Simulation summary

We ran ωB97X-D3(BJ) on gaseous PH2 (name: phosphorus dihydride) and found that its harmonic frequency 1 of 3 (lowest to highest) is 1141 cm^-1, its harmonic frequency 2 of 3 (lowest to highest) is 2431 cm^-1 and its harmonic frequency 3 of 3 (lowest to highest) is 2438 cm^-1. We ran PBEsol on the band of the antisymmetric deformation of CH3 bonded to N (4 modes per cell) at the reacting site after the step O-H* + O-Hf(C5H5)(NMe2)2* → (O)2Hf(C5H5)(NMe2)* + HNMe2 (earlier: HfCp(NMe2)3 binds at O-H and loses NMe2 as HNMe2) on amorphous SiO2 with 4.1 OH per nm² (1.5 nm² cell) (remark: such values missed their lab check in r2SCAN+rVV10; one small patch, and a learned potential made the glass; the product may have lower forms) and found that its harmonic freq. (intensity-weighted avg.) is 1419 cm^-1. We ran HSE06 at r2SCAN's lattice on interstitial H next to interstitial H in alpha-Al2O3 (R-3c) (charge 0, Ci symmetry, local vibrational mode: the 2nd highest of 5, mainly a rattling of the whole H2 molecule) and found that its harmonic vibrational frequency is 1267 cm^-1. We ran r2SCAN on a substitutional C impurity at the As site (C_As) in CuAu-I ordered In0.5Ga0.5As (In and Ga in alternate (001) planes (the real alloy is mostly random), charge -1, C2v symmetry, local vibrational mode: the highest of 3) and found that its harmonic vibrational frequency is 553 cm^-1, its harmonic wavenumber for a supercell of 64 lattice sites with single-k-point sampling is 563 cm^-1 and its harmonic vibrational wavenumber after ¹²C → ¹³C isotopic substitution of the defect's C is 533 cm^-1. When the band of the antisymmetric deformation of GeH3 bonded to Si (2 modes per cell) at the reacting site after the step GeH4(g) → GeH3* + H* (at the two atoms of one dimer (bare Si and bare Si)) on clean Si0.75Ge0.25(001)-2×1 (cell area 2.4 nm²) is calculated with r2SCAN+rVV10 (remark: the product may have lower forms), the harmonic freq. (intensity-weighted avg.) is 875 cm^-1 and the ω_harm (D in place of H) is 622 cm^-1. When the band of the rock of CH3 bonded to Ge (2 modes per cell) at the reacting site after the step SiH3CH3(g) → SiH3* + CH3* (at the two atoms of one dimer (bare Ge and bare Ge)) on Si (001) (2×1 phase, H-capped elsewhere) (cell area 2.4 nm²) is calculated with rev-vdW-DF2 (remark: the product may have lower forms), the harmonic freq. (intensity-weighted avg.) is 769 cm^-1. We ran r2SCAN+rVV10 on the band of the rock of NH2 bonded to Si (the higher in wavenumber of 2 such; one mode per cell) at the reacting site after the step N-H* + HfCp(NMe2)3 → N-Hf(C5H5)(NMe2)2* + HNMe2 on β-Si3N4(0001) with 6.0 NH2 and 6.0 NH per nm² (1.5 nm² cell) (remark: such values missed their lab check in r2SCAN+rVV10; the product may have lower forms) and found that its harmonic frequency is 949 cm^-1 and its ω_harm (D in place of H) is 742 cm^-1. When the band of the Si-H stretch of SiH bonded to three C (one mode per cell) at the reacting site before the step SiH2(g) + H* → SiH3* (at a surface Si atom at a step's edge; with very narrow terraces) on H-covered 4H-SiC(000-1) with bilayer steps (2.6 nm² cell) is calculated with r2SCAN+rVV10, the harmonic frequency is 2132 cm^-1, the anharmonicity-corrected wavenumber (Morse model) is 2052 cm^-1 and the ω_harm (D in place of H) is 1533 cm^-1.